Computed values

## Ag15O42Ta14 (P-1, No. 2)
r²SCAN results
volume per atom: 12.2 A^3/atom

## CsNiGe2Te6 (P312)
r2SCAN+rVV10 results
volume per atom: 35.6 A^3/atom

## HfN3Sm2 (Fddd, No. 70)
r²SCAN results
bulk modulus B0: 193 GPa

## Ni2O12Re3Ru (Cmmm, No. 65)
r²SCAN results
bulk modulus B0: 208 GPa

## La3O6Y (Ibca, No. 73)
PBE0 results
enthalpy of formation: -3.59 eV atom⁻¹

## BaNNdO (P4/nmm, No. 129)
r²SCAN results
volume per atom: 20.3 A^3/atom

## MoRu2 (P63/mmc, No. 194)
r²SCAN results
magnetic moment: 0.00 μB/atom

## AgTiV5W3 (001) (P4/nmm, No. 129), slab: large
RPBE results
E_ads(O) from RPBE: 0.36 eV

## Y5Te4Se4 (P2/m)
r2SCAN+rVV10 results
computed energy gap: 0.00 eV

## CdCu2GeSe3Te (Cm, No. 8)
r2SCAN+rVV10 results
crystal density: 5.84 g/cm^3
energy above the lowest-energy combination of other phases: 18 meV per atom
cohesive energy per atom: 3.36 eV atom⁻¹

## CGeSc2 (P63/mmc, No. 194)
r²SCAN results
volume per atom: 16.6 A^3/atom

## ILa2O3TeY (P4/nmm, No. 129)
r²SCAN results
magnetic moment: 0.00 μB/atom

## PRhZn (Pnma, No. 62)
r²SCAN results
crystal density: 7.75 g/cm^3
energy above the lowest-energy combination of other phases: 161 meV per atom
cohesive energy per atom: 3.87 eV atom⁻¹
DOS at the Fermi level: 0.62 per eV per atom

## eta2-AlCu (11-2)
r²SCAN results
workfunction: 4.36 eV

## Sc4Te5 (I4/m, No. 87), face: (0 0 1)
r²SCAN results
Wulff-averaged surface energy: 0.36 J m⁻²
proportion of the equilibrium particle surface occupied by the dominant facet type: 61 %
Wulff shape flatness: 1.27
elongation of the equilibrium crystal shape: 1
sphericity Ψ of the equilibrium particle shape: 0.80
ΔEf (5 nm particle): -1.300 eV atom⁻¹

## ScTi10Pt2B18 (Cmmm)
r²SCAN results
crystal density: 6.20 g/cm^3
energy above the lowest-energy combination of other phases: 19 meV per atom
cohesive energy per atom: 6.71 eV atom⁻¹
DOS at the Fermi level: 0.15 per eV per atom

## C5Sc4Ta2 (C2/m, No. 12)
r²SCAN results
volume per atom: 13.3 A^3/atom

## B2Co3Fe3Sb (P42/mcm, No. 132)
GGA-PBEsol results
bulk modulus B0: 152 GPa

## MgO4SnZn (P4122, No. 91)
HSE results
volume per atom: 11.5 A^3/atom

## Na3O6Sr2Ta (131) (C2/m, No. 12)
RPBE results
E_ads(H) from RPBE: 0.27 eV

## As6Au5Bi3ReSb3 (01-12) (P-3, No. 147)
r²SCAN results
remark: perhaps lowered by a distortion
surface formation energy: 0.46 J m⁻²

## Mn15S15SrTe (R3m, No. 160)
HSE results
volume per atom: 18.7 A^3/atom

## Ir2Pt3 (R-3m, No. 166)
r²SCAN results
enthalpy of formation: 0.01 eV atom⁻¹

## CoRb2Se2 (010) (Ibam, No. 72)
r2SCAN+rVV10 results
VBM depth below vacuum: 2.84 eV

## KTi9SnSb10 (P6/mmm)
r2SCAN+rVV10 results
crystal density: 5.89 g/cm^3
energy above the lowest-energy combination of other phases: 79 meV per atom
cohesive energy per atom: 4.13 eV atom⁻¹
DOS at the Fermi level: 0.58 per eV per atom

## RbPt3In5Ga (Pmmn)
r²SCAN results
volume per atom: 24.9 A^3/atom

## Ba2Ge2Ni (110) (Cmmm, No. 65), non-spin-polarized
r²SCAN results
surface formation energy: 0.51 J m⁻²

## Al2Ca2IrPd7 (Pmmm, No. 47), B interstitial
revTPSS results
Δμ_tot of the cell upon incorporation of a single B atom: 0.00 μB

## Al2InN3 (Cmc21, No. 36)
HSE results
computed Eg^dir: 3.54 eV

## Mg15Hf16GeN32 (P-4m2)
r2SCANh results
magnetic moment: 0.00 μB/atom

## Ge2MoO6 (C2/c, No. 15)
r2SCAN+U results
bulk modulus B0: 81 GPa

## KN2Ta (0001) (R-3m, No. 166)
r²SCAN results
surface formation energy: 0.81 J m⁻²